Simulation summary

formula  symmetry  case  functional  remark  result
monoclinic In₃PtNi  #10  at the lattice parameters of PtAuIn₃  r²SCAN  -  mean distance to the nearest neighbour 2.812 Å; mean distance from the Ni site to its 10 nearest neighbours 2.905 Å
rhombohedral InGeP  #160  -  r²SCAN  -  mean distance to the nearest neighbour 2.647 Å; lattice constant a 3.616 Å; lattice constant c 18.38 Å
orthorhombic FeCr₃  #63  (001) plane strained biaxially by -2.4%, remaining dimensions unchanged  r²SCAN  doubtful  mean distance to the nearest neighbour 2.379 Å; shortest distance from Fe to its first shell of neighbours 2.378 Å; longest distance from Fe to its first shell of neighbours 2.806 Å
GaAs5Se6Te3  P3m1  +3% biaxial strain in the (0001) plane, other dimensions held  r2SCAN+D3(BJ)  -  mean distance to the nearest neighbour 2.720 Å; shortest distance from Te to its first shell of neighbours 2.958 Å; longest distance from Te to its first shell of neighbours 2.995 Å